First-principles data

[r2SCAN] orthorhombic BaNb₂O₆ (barium metaniobate) (Pbam, No. 55), substitutional Ge impurity at the O site (site 3 of 3), dopant: Ge, 8.33% (remark: doubtful): net spin magnetic moment per cell = 0.133 μB, largest local magnetic moment (spin contribution) = 0.038 μB
[rev-vdW-DF2] trigonal HfTaSnSe₆ (P3m1, No. 156), substitutional vanadium impurity at the Ta site, substituted fraction x = 1/4 (remark: doubtful: the average over energy may be far from the value at the Fermi level itself, and can even change the other way): N(E) within ~0.4 eV of EF = 0.256 states/eV per atom, spin polarization P close to the Fermi level = 22.38 %
[r2SCAN-L] Lu3ScNb4Si4 (I4mm): N(E) within ~0.4 eV of EF = 0.738 states/eV per atom
[SG4] monoclinic W₅Ag₂ (C2/m, No. 12) (remark: doubtful: it includes the strain energy of another functional's geometry): E_form = 0.33 eV per atom
[r2SCAN+rVV10] monoclinic Mg₅Pd₆Sn (P2/m, No. 10), (001) face, film 6.6 angstroms in thickness: work function = 4.27 eV
[WC] trigonal RbLiCrO₄ (P31c, No. 159), substitutional Cl impurity at the O site (5-fold site), substituted fraction x = 1/24: net spin magnetic moment per cell = 1 μB, largest local magnetic moment (spin contribution) = 0.798 μB
[r2SCAN+D3(BJ)] monoclinic LaYO₄ (Cm, No. 8): E_form = -3.21 eV per atom
[PBEsol] GdCu, (110) film, about 12 Å thick: theoretical E_gap = 0.00 eV
[LDA] ZrAg4 (I4/m), (110) surface, 18.5 Å film: work function = 4.81 eV
[r2SCAN] monoclinic Ca₂C₂At (C2/c, No. 15), (010) face, film 4.2 angstroms in thickness (remark: doubtful): N(E) within ~0.2 eV of EF = 0.556 states/eV per atom
[PET-OMat-S (machine-learned potential)] rhombohedral Cr₂HfVN₄ (R3m, No. 160), (112̄0) face, film 6.0 angstroms in thickness: surface energy = 1.83 J m-2
[SG4] orthorhombic BaInP (Pnma, No. 62), (100) face, film 11.4 angstroms in thickness: work function = 3.32 eV